Computed values

| Compound | Symmetry | Case | Functional | Remark | Surface energy [J/m²] |
|---|---|---|---|---|---|
| HfZr₂NbN₄(112̄0) surface | R3̄m, No. 166 | d_slab = 4.8 Å | r²SCAN+SOC | doubtful: it includes the strain energy of another functional's geometry | 2.77 |